Computed values

We ran r2SCAN on largely disordered TlW in contact with amorphous HfSiO4 (remark: a learned potential made the glass) and found that its vacuum work function of the separated metal slab is 3.782 eV and its unrelaxed interfacial separation energy per unit area is 0.912 J/m².

We ran r2SCAN on crystalline TiZrN2 in contact with amorphous HfO2, interfacial oxygen 2 nm⁻² (remark: a learned potential made the glass) and found that its vacuum work function of the separated metal slab is 4.689 eV and its unrelaxed interfacial separation energy per unit area is 3.889 J/m².

When Ru3Ti in contact with amorphous Al2O3 is calculated with r2SCAN (remark: a learned potential made the glass), the vacuum work function of the separated metal slab is 3.960 eV and the unrelaxed interfacial separation energy per unit area is 2.384 J/m².

When crystalline Ta3ScN4 in contact with amorphous Al2O3 is calculated with r2SCAN (remark: a learned potential made the glass), the vacuum work function of the separated metal slab is 4.027 eV and the unrelaxed interfacial separation energy per unit area is 1.118 J/m².